crystal, space group, theory, result
Pt8Al2Ge, "C2/m, #12", r2SCAN, optical reflectivity R at 450 nm 53 %; optical reflectivity R at 550 nm 56 %; optical reflectivity R at 633 nm 60 %; optical reflectivity R at 650 nm 60 %
MnFe14Ga, Cmmm, r2SCAN, absolute value of the nuclear quadrupole coupling constant of gallium 4.23 MHz; highest ν_NQR(Ga) 2.15 MHz
Ga11O15N, P1, r2SCAN, bulk modulus divided by modulus of rigidity 2.20; P-wave velocity V_P 7.23 km s⁻¹; transverse acoustic velocity 3.85 km s⁻¹; average speed of sound 4.30 km s⁻¹; Debye temperature θ_D 587 K; amorphous limit of the lattice thermal conductivity 1.7 W m⁻¹ K⁻¹
ordered Ba0.5Sr0.5In, "Pmm2, #25", r2SCAN, position of the reflectivity dip 690 nm; reflectance at the dip 51 %
C22H42, "P-1, #2", r2SCAN+rVV10, number of electrons in occupied 2p states per C atom 3.2; VBM-referenced center of mass of the occupied C 2p partial DOS -4.60 eV; number of electrons in occupied 1s states per H atom 0.7; VBM-referenced center of mass of the occupied H 1s partial DOS -4.50 eV
Ca3La5Te8, "R-3m, #166", r2SCAN+rVV10, bulk modulus B_0 53 GPa
Mn2Pd3Au4, "C2/m, #12", r2SCAN, Bader partial charge averaged over Mn sites 1.05 e; Bader partial charge averaged over Pd sites -0.20 e; Bader partial charge averaged over Au sites -0.38 e
BaCrThN4, "P21/m, #11", r2SCAN, stiffness matrix element C11 169 GPa; stiffness matrix element C12 40.8 GPa; stiffness matrix element C13 46.1 GPa; stiffness matrix element C22 118 GPa; stiffness matrix element C23 44.2 GPa; stiffness matrix element C33 126 GPa
CoPd4Pt5, P4/mmm, r2SCAN, Co-projected spin moment magnitude from a calculation with spin-orbit coupling 2.25 Bohr magnetons; Pd-projected spin moment magnitude from a calculation with spin-orbit coupling 0.14 Bohr magnetons; total spin mag. moment incl. SO coupling 3.72 μB per formula unit
LiHf2VF11, C2/m, r2SCAN+U shifted to the HSE06 gap, long-wavelength refractive index 1.51; electronic contribution to the dielectric constant 2.29; n at 589 nm 1.53; long-wavelength birefringence 0.045; birefringence at a wavelength of 589 nm 0.056; Abbe number V_d 41
magnesium zirconate, "R3c, #161", r2SCAN, bulk modulus divided by modulus of rigidity 1.81; P-wave velocity V_P 7.70 km s⁻¹; transverse acoustic velocity 4.34 km s⁻¹; average speed of sound 4.83 km s⁻¹; Debye temperature θ_D 637 K; amorphous limit of the lattice thermal conductivity 1.8 W m⁻¹ K⁻¹
diindium pentatelluride(II), -, r2SCAN + SOC, valence-band spin splitting Δ_v 0.00 meV; k-linear spin-splitting coefficient of the valence band 0.00 eV Å; conduction-electron spin splitting 0.00 meV; linear spin-splitting coefficient of the conduction band 0.00 eV Å
CuScSnSe3, "Pnma, #62", HSE06, theoretical E_g (direct) 2.11 eV; theoretical band gap in the presence of spin-orbit coupling 1.96 eV; theoretical smallest direct gap including spin–orbit coupling (SOC) 2.02 eV
LaPt5Ge2, "Immm, #71", r2SCAN, density of states at the Fermi level 0.45 per eV per atom
Bi2AlTe2BrCl4, C2/c, r2SCAN+rVV10, conduction-band mass along the layers 0.16 m0; conduction-band density-of-states effective mass 0.75 m0; effective density of states for electrons at T = 300 K 1.6e+19 per cm³; energy of the next conduction band above the lowest one 0.46 eV; effective mass of a hole (m*_h) 0.97 m0; m_h* (∥ layers) 0.65 m0
YMnAl, Pnma, r2SCAN, V_zz(Al) 1.07 ×10²¹ V/m²; aluminum electric field gradient (EFG) asymmetry parameter 0.71; absolute value of the nuclear quadrupole coupling constant of aluminum 3.79 MHz; highest ν_NQR(Al) 1.05 MHz